Relaxed structures from a DFT study of interstitial Ni at the P core of the Lomer edge dislocation in GaP (F-43m)

They can include metastable forms and reference structures, such as a clean host or a free molecule. Learned potentials proposed many of the starting structures, and made any amorphous part.

The defect in the dipole's cell (Ga280NiP280, charge -1, net moment 1 μB), relaxed in r2SCAN:
561
Lattice="19.1433 -19.3605 -1.9294 19.1434 19.3605 1.9258 0 0 15.4207" pbc="T T T"
Ga 19.217 -17.286 0.007
P 21.226 -15.908 0.003
P 17.452 -15.803 0.026
Ga 19.665 -11.764 0.004
Ga 23.499 -11.796 0.004
Ga 15.898 -11.701 -0.004
Ga 12.139 -11.55 -0.015
P 17.808 -10.358 0
P 21.596 -10.383 0.004
P 25.49 -10.444 0.007
P 10.204 -10.287 -0.004
P 14.066 -10.29 -0.003
Ga 8.296 -6.438 0.001
Ga 12.109 -6.437 -0.001
Ga 15.852 -6.333 0.001
Ga 19.561 -6.24 0.003
Ga 23.41 -6.218 0.011
Ga 27.327 -6.133 0.031
Ga 31.29 -6.089 -0.011
P 10.202 -5.176 0.001
P 6.465 -5.042 0.001
P 13.941 -5.042 0.001
P 17.629 -4.855 0.001
P 21.425 -4.839 0.003
P 25.291 -4.779 0.006
P 33.353 -4.758 -0.001
P 29.265 -4.666 0.027
Ga 9.002 -1.206 0.002
Ga 11.416 -1.206 0.002
Ga 5.369 -0.798 0.003
Ga 15.053 -0.798 0.003
Ga 1.563 -0.713 0.004
Ga 18.874 -0.719 0.005
Ga 22.697 -0.673 0.013
Ga 36.048 -0.673 0.001
Ga 26.567 -0.511 0.016
Ga 32.363 -0.132 0.068
Ga 30.934 2.266 1.526
P 31.627 -1.798 1.835
P 18.818 -18.642 1.925
Ga 17.621 -14.472 1.949
Ga 21.417 -14.543 1.932
P 23.421 -13.191 1.933
P 19.572 -13.118 1.938
P 15.805 -13.044 1.907
Ga 10.204 -8.998 1.923
Ga 14.054 -8.997 1.923
Ga 17.807 -9.019 1.928
Ga 21.588 -8.998 1.933
Ga 25.47 -9.021 1.942
Ga 29.342 -9.007 1.932
P 8.274 -7.729 1.928
P 12.132 -7.728 1.927
P 15.93 -7.648 1.928
P 19.668 -7.607 1.931
P 23.511 -7.616 1.938
Ga 10.205 -3.897 1.929
Ga 6.584 -3.735 1.931
Ga 13.828 -3.735 1.93
Ga 17.439 -3.498 1.93
Ga 21.247 -3.465 1.933
Ga 25.181 -3.375 1.931
Ga 33.492 -3.306 1.896
Ga 29.325 -3.149 1.894
P 8.452 -2.441 1.93
P 11.959 -2.442 1.931
P 4.937 -2.136 1.929
P 15.475 -2.137 1.929
P 19.248 -2.071 1.929
P 23.091 -2.039 1.93
P 35.609 -2.02 1.915
P 27.075 -1.916 1.906
Ga 7.879 1.835 1.932
Ga 12.539 1.835 1.932
Ga 3.923 2.021 1.934
Ga 16.497 2.016 1.933
Ga 20.344 2.065 1.936
Ga 24.121 2.129 1.937
Ga 27.647 2.528 1.874
P 10.208 2.998 1.933
P 6.017 3.34 1.933
P 14.401 3.338 1.932
P 18.336 3.448 1.932
P 22.146 3.499 1.936
P 32.842 3.652 1.88
P 25.726 3.76 1.937
P 29.398 3.977 1.868
Ga 8.269 7.434 1.934
Ga 12.139 7.436 1.932
Ga 16.053 7.567 1.931
Ga 19.892 7.587 1.93
Ga 23.647 7.669 1.928
Ga 27.415 7.808 1.919
P 10.203 8.904 1.935
P 14.058 8.924 1.931
P 17.959 8.976 1.929
P 21.737 9.01 1.928
P 25.487 9.068 1.926
Ga 23.695 13.027 1.927
Ga 19.976 13.129 1.927
Ga 16.112 13.16 1.93
P 18.109 14.534 1.923
P 21.917 14.506 1.927
P 27.391 -7.562 1.95
Ga 34.631 2.236 1.989
P 30.453 1.279 3.74
Ga 15.885 -11.709 3.834
Ga 12.135 -11.554 3.839
P 17.8 -10.365 3.849
P 10.204 -10.29 3.849
P 14.06 -10.293 3.849
Ga 31.318 -6.081 3.849
P 33.352 -4.734 3.828
P 29.351 -4.604 3.842
Ga 35.893 -0.654 3.845
Ga 26.759 -0.579 3.842
Ga 31.92 -0.565 3.838
P 34.082 0.805 3.841
P 28.222 1.269 3.834
Ga 33.002 5.012 3.79
Ga 29.372 5.261 3.781
P 27.442 6.503 3.83
P 31.272 6.526 3.835
Ga 19.188 -17.295 3.853
P 17.386 -15.861 3.852
P 21.204 -15.916 3.855
Ga 19.669 -11.757 3.859
Ga 23.498 -11.797 3.862
P 21.598 -10.38 3.861
P 25.491 -10.447 3.867
Ga 8.298 -6.44 3.857
Ga 12.112 -6.44 3.856
Ga 15.857 -6.334 3.857
Ga 19.572 -6.238 3.859
Ga 23.435 -6.207 3.861
Ga 27.375 -6.092 3.858
P 10.205 -5.178 3.857
P 6.466 -5.044 3.858
P 13.944 -5.044 3.858
P 17.637 -4.857 3.858
P 21.443 -4.839 3.861
P 25.331 -4.768 3.861
Ga 8.997 -1.2 3.857
Ga 11.416 -1.2 3.858
Ga 5.34 -0.797 3.857
Ga 15.073 -0.798 3.857
Ga 1.493 -0.714 3.854
Ga 18.92 -0.719 3.857
Ga 22.802 -0.673 3.855
P 7.438 0.515 3.857
P 12.976 0.514 3.858
P 3.543 0.668 3.857
P 16.871 0.665 3.857
P 20.739 0.711 3.857
P 24.624 0.78 3.854
Ga 10.208 4.466 3.861
Ga 6.166 4.725 3.861
Ga 14.249 4.724 3.86
Ga 18.141 4.814 3.86
Ga 21.954 4.852 3.862
Ga 25.645 5.07 3.857
P 8.254 5.987 3.862
P 12.161 5.989 3.861
P 16.135 6.171 3.859
P 19.997 6.223 3.86
P 23.712 6.352 3.861
Ga 21.738 10.348 3.857
Ga 14.063 10.363 3.855
Ga 17.958 10.365 3.857
Ga 25.496 10.36 3.854
P 23.62 11.712 3.856
P 12.13 11.833 3.854
P 16.031 11.758 3.856
P 19.876 11.761 3.856
Ga 18.304 15.905 3.854
Ga 22.115 15.863 3.857
P 20.309 17.294 3.851
Ga 30.994 2.538 5.701
P 18.813 -18.645 5.779
Ga 17.611 -14.49 5.764
Ga 21.414 -14.547 5.781
P 23.419 -13.195 5.786
P 19.564 -13.129 5.776
P 15.829 -13.018 5.773
Ga 10.205 -9.005 5.783
Ga 14.055 -9.005 5.781
Ga 17.805 -9.025 5.78
Ga 21.596 -8.992 5.786
Ga 25.487 -9.003 5.788
Ga 29.351 -9.001 5.786
P 8.278 -7.733 5.784
P 12.133 -7.733 5.783
P 15.93 -7.652 5.783
P 19.67 -7.61 5.784
P 23.523 -7.607 5.788
P 27.418 -7.532 5.79
Ga 10.206 -3.895 5.784
Ga 6.581 -3.732 5.784
Ga 13.831 -3.732 5.784
Ga 17.45 -3.496 5.784
Ga 21.267 -3.459 5.785
Ga 25.209 -3.367 5.786
Ga 33.486 -3.357 5.77
Ga 29.348 -3.201 5.79
P 8.451 -2.439 5.784
P 11.96 -2.44 5.784
P 4.929 -2.137 5.784
P 15.483 -2.138 5.784
P 19.264 -2.072 5.784
P 23.121 -2.037 5.785
P 35.575 -2.026 5.772
P 27.135 -1.925 5.782
P 31.562 -1.916 5.777
Ga 7.869 1.833 5.785
Ga 12.547 1.833 5.786
Ga 3.903 2.015 5.785
Ga 16.513 2.013 5.785
Ga 20.371 2.058 5.785
Ga 24.162 2.107 5.783
Ga 34.545 2.119 5.768
Ga 27.708 2.539 5.768
P 10.208 2.995 5.787
P 6.005 3.337 5.786
P 14.411 3.336 5.786
P 18.355 3.443 5.785
P 22.178 3.486 5.785
P 25.761 3.743 5.783
P 32.936 3.744 5.758
P 29.353 4.091 5.763
Ga 8.273 7.435 5.79
Ga 12.141 7.438 5.788
Ga 16.053 7.57 5.785
Ga 19.894 7.588 5.786
Ga 23.65 7.669 5.788
Ga 27.426 7.792 5.76
P 10.206 8.907 5.79
P 14.058 8.928 5.785
P 17.96 8.977 5.785
P 21.74 9.01 5.786
P 25.497 9.057 5.776
Ga 23.697 13.025 5.786
Ga 19.975 13.131 5.783
Ga 16.107 13.175 5.775
P 18.106 14.533 5.781
P 21.917 14.504 5.784
Ga 19.207 -17.292 7.701
P 21.217 -15.913 7.708
P 17.427 -15.83 7.689
Ga 19.666 -11.765 7.703
Ga 23.503 -11.794 7.71
Ga 15.893 -11.708 7.712
Ga 12.139 -11.556 7.719
P 17.805 -10.364 7.71
P 21.597 -10.384 7.707
P 25.496 -10.439 7.713
P 10.207 -10.292 7.714
P 14.065 -10.295 7.712
Ga 8.298 -6.439 7.71
Ga 12.113 -6.439 7.709
Ga 15.859 -6.333 7.709
Ga 19.576 -6.236 7.71
Ga 23.439 -6.204 7.714
Ga 27.376 -6.099 7.724
Ga 31.321 -6.093 7.718
P 10.206 -5.177 7.71
P 6.466 -5.043 7.71
P 13.946 -5.043 7.71
P 17.64 -4.856 7.71
P 21.448 -4.836 7.712
P 25.339 -4.764 7.716
P 33.358 -4.754 7.705
P 29.352 -4.621 7.735
Ga 8.997 -1.2 7.71
Ga 11.417 -1.2 7.711
Ga 5.338 -0.797 7.711
Ga 15.077 -0.798 7.711
Ga 1.489 -0.715 7.71
Ga 18.928 -0.72 7.712
Ga 22.813 -0.675 7.713
Ga 35.89 -0.664 7.701
Ga 26.771 -0.578 7.711
Ga 31.935 -0.57 7.709
P 7.437 0.514 7.712
P 12.979 0.513 7.712
P 3.54 0.666 7.712
P 16.877 0.664 7.712
P 20.749 0.71 7.712
P 24.638 0.777 7.714
P 34.076 0.798 7.701
P 28.238 1.276 7.714
P 30.476 1.285 7.682
Ga 10.209 4.466 7.713
Ga 6.165 4.723 7.713
Ga 14.253 4.724 7.713
Ga 18.147 4.812 7.712
Ga 21.966 4.844 7.711
Ga 25.666 5.052 7.717
Ga 33.034 5.063 7.69
Ga 29.353 5.32 7.706
P 8.255 5.987 7.715
P 12.163 5.989 7.715
P 16.139 6.171 7.712
P 20.006 6.217 7.711
P 23.728 6.339 7.714
P 27.423 6.534 7.707
P 31.277 6.541 7.704
Ga 21.739 10.349 7.712
Ga 25.507 10.347 7.71
Ga 14.067 10.364 7.712
Ga 17.957 10.37 7.708
P 23.629 11.702 7.711
P 12.139 11.834 7.711
P 16.029 11.766 7.704
P 19.877 11.762 7.711
Ga 18.285 15.912 7.707
Ga 22.104 15.867 7.709
P 20.292 17.293 7.708
P 18.855 -18.633 9.634
Ga 17.626 -14.477 9.622
Ga 21.424 -14.543 9.634
P 23.427 -13.19 9.637
P 19.576 -13.121 9.631
P 15.823 -13.034 9.644
Ga 10.206 -8.998 9.64
Ga 14.057 -8.999 9.638
Ga 17.809 -9.021 9.635
Ga 21.59 -9.001 9.635
Ga 25.481 -9.009 9.643
Ga 29.345 -9.001 9.646
P 8.276 -7.729 9.638
P 12.134 -7.729 9.637
P 15.932 -7.65 9.636
P 19.67 -7.609 9.635
P 23.514 -7.615 9.635
Ga 10.206 -3.896 9.637
Ga 6.583 -3.733 9.637
Ga 13.83 -3.733 9.637
Ga 17.447 -3.496 9.638
Ga 21.259 -3.461 9.641
Ga 25.194 -3.372 9.647
Ga 33.501 -3.354 9.633
P 8.453 -2.44 9.637
P 11.96 -2.441 9.638
P 4.933 -2.136 9.639
P 15.481 -2.137 9.639
P 19.26 -2.071 9.64
P 23.112 -2.036 9.643
P 35.59 -2.025 9.634
P 27.118 -1.925 9.648
Ga 7.875 1.834 9.639
Ga 12.547 1.834 9.639
Ga 3.914 2.017 9.637
Ga 16.511 2.014 9.638
Ga 20.369 2.059 9.638
Ga 24.158 2.111 9.642
Ga 34.608 2.176 9.585
Ga 31.007 2.546 9.645
P 10.21 2.996 9.64
P 6.012 3.338 9.639
P 14.411 3.337 9.639
P 18.354 3.444 9.639
P 22.177 3.488 9.639
P 25.771 3.733 9.649
P 32.95 3.751 9.624
P 29.357 4.091 9.65
Ga 8.274 7.438 9.642
Ga 12.142 7.44 9.641
Ga 16.053 7.571 9.64
Ga 19.896 7.586 9.636
Ga 23.653 7.664 9.639
P 10.207 8.912 9.644
P 14.058 8.931 9.642
P 17.962 8.975 9.634
P 21.743 9.007 9.637
P 25.499 9.055 9.644
Ga 23.696 13.027 9.634
Ga 19.974 13.133 9.636
Ga 16.114 13.165 9.635
P 18.104 14.535 9.634
P 21.915 14.506 9.635
P 27.406 -7.538 9.652
Ga 29.326 -3.191 9.682
P 31.593 -1.899 9.662
Ga 27.721 2.526 9.675
Ga 27.429 7.79 9.655
Ga 32.153 -0.42 11.46
P 34.217 0.891 11.513
Ga 19.235 -17.286 11.56
P 21.237 -15.906 11.563
P 17.462 -15.814 11.553
Ga 19.667 -11.764 11.564
Ga 23.501 -11.796 11.566
Ga 15.898 -11.702 11.567
Ga 12.142 -11.551 11.576
P 17.809 -10.359 11.564
P 21.597 -10.383 11.565
P 25.492 -10.443 11.569
P 10.207 -10.288 11.566
P 14.068 -10.29 11.566
Ga 8.297 -6.438 11.564
Ga 12.111 -6.438 11.564
Ga 15.854 -6.334 11.563
Ga 19.564 -6.241 11.563
Ga 23.415 -6.219 11.561
Ga 27.353 -6.096 11.582
Ga 31.293 -6.076 11.596
P 10.204 -5.176 11.565
P 6.466 -5.042 11.564
P 13.942 -5.043 11.564
P 17.631 -4.856 11.565
P 21.429 -4.841 11.566
P 25.297 -4.775 11.571
P 33.363 -4.771 11.552
P 29.3 -4.587 11.635
Ga 9 -1.202 11.564
Ga 11.417 -1.202 11.566
Ga 5.352 -0.797 11.566
Ga 15.068 -0.797 11.565
Ga 1.521 -0.713 11.563
Ga 18.91 -0.717 11.566
Ga 22.782 -0.67 11.568
Ga 35.954 -0.654 11.55
Ga 26.717 -0.58 11.577
P 7.446 0.516 11.567
P 12.974 0.515 11.567
P 3.56 0.671 11.566
P 16.866 0.667 11.566
P 20.729 0.715 11.567
P 24.607 0.786 11.573
P 28.254 1.229 11.597
P 30.499 1.27 11.598
Ga 10.21 4.467 11.567
Ga 6.17 4.725 11.566
Ga 14.251 4.724 11.566
Ga 18.143 4.813 11.565
Ga 21.959 4.849 11.566
Ga 33.028 5.029 11.584
Ga 25.658 5.056 11.576
Ga 29.38 5.263 11.63
P 8.257 5.989 11.568
P 12.162 5.99 11.568
P 16.137 6.171 11.566
P 20.001 6.221 11.564
P 23.723 6.343 11.566
P 27.448 6.501 11.586
P 31.281 6.524 11.576
Ga 21.739 10.347 11.563
Ga 14.063 10.365 11.574
Ga 17.961 10.362 11.562
Ga 25.497 10.361 11.564
P 23.621 11.711 11.562
P 12.129 11.84 11.585
P 16.035 11.753 11.559
P 19.877 11.76 11.561
Ga 18.295 15.907 11.563
Ga 22.11 15.865 11.563
P 20.299 17.293 11.565
P 18.913 -18.631 13.492
Ga 17.621 -14.476 13.497
Ga 21.424 -14.542 13.495
P 23.426 -13.19 13.495
P 19.575 -13.122 13.494
P 15.825 -13.026 13.492
Ga 10.204 -8.995 13.492
Ga 14.058 -8.996 13.492
Ga 17.808 -9.019 13.492
Ga 21.588 -8.999 13.495
Ga 25.473 -9.013 13.498
Ga 29.336 -9.01 13.499
P 8.274 -7.727 13.493
P 12.133 -7.727 13.492
P 15.932 -7.647 13.493
P 19.669 -7.606 13.494
P 23.51 -7.613 13.496
P 27.397 -7.548 13.504
Ga 10.205 -3.897 13.493
Ga 6.59 -3.736 13.493
Ga 13.821 -3.736 13.492
Ga 17.418 -3.499 13.493
Ga 21.189 -3.47 13.493
Ga 25.021 -3.392 13.497
Ga 33.642 -3.419 13.48
P 8.455 -2.439 13.493
P 11.956 -2.441 13.494
P 4.948 -2.134 13.495
P 15.463 -2.134 13.495
P 19.215 -2.068 13.496
P 23.004 -2.033 13.502
P 35.676 -2.017 13.485
P 26.833 -1.925 13.524
P 32.266 -1.52 13.539
Ga 7.883 1.835 13.494
Ga 12.541 1.834 13.494
Ga 3.931 2.02 13.493
Ga 16.5 2.016 13.493
Ga 20.351 2.064 13.493
Ga 24.135 2.125 13.503
Ga 34.647 2.213 13.473
P 10.211 2.998 13.495
P 6.022 3.341 13.495
P 14.403 3.338 13.495
P 18.341 3.447 13.494
P 22.156 3.495 13.494
P 25.761 3.737 13.495
P 32.91 3.692 13.512
P 29.411 3.982 13.548
Ga 8.271 7.434 13.497
Ga 12.14 7.436 13.497
Ga 16.054 7.567 13.494
Ga 19.893 7.587 13.493
Ga 23.648 7.669 13.492
Ga 27.416 7.809 13.494
P 10.204 8.906 13.498
P 14.058 8.924 13.496
P 17.96 8.975 13.492
P 21.738 9.01 13.491
P 25.488 9.068 13.49
Ga 23.697 13.027 13.49
Ga 16.12 13.15 13.486
Ga 19.979 13.127 13.489
P 18.112 14.53 13.49
P 21.918 14.505 13.491
Ga 28.925 -3.183 13.595
Ga 27.692 2.491 13.562
Ga 31.025 2.331 13.711
P 30.181 -1.217 14.02
Ni 30.225 0.665 15.235
P 7.455 0.518 15.423
P 12.965 0.516 15.424
P 3.586 0.674 15.424
P 16.844 0.669 15.424
P 20.676 0.718 15.427
P 24.479 0.785 15.436
Ga 10.208 4.466 15.425
Ga 6.169 4.725 15.425
Ga 14.248 4.724 15.423
Ga 18.139 4.814 15.423
Ga 21.952 4.852 15.423
Ga 33.041 5.029 15.427
Ga 25.647 5.06 15.419
Ga 29.342 5.293 15.423
P 8.255 5.988 15.426
P 12.16 5.988 15.425
P 16.134 6.17 15.423
P 19.996 6.222 15.422
P 23.713 6.348 15.419
P 27.42 6.525 15.416
P 31.277 6.518 15.416
Ga 21.737 10.348 15.42
Ga 14.067 10.357 15.424
Ga 17.959 10.364 15.421
Ga 25.496 10.361 15.419
P 23.619 11.713 15.419
P 12.129 11.819 15.427
P 16.03 11.756 15.421
P 19.875 11.761 15.419
Ga 18.354 15.906 15.413
Ga 22.133 15.862 15.418
P 20.339 17.3 15.421
P 34.431 0.953 15.468
P 28.1 1.188 15.455
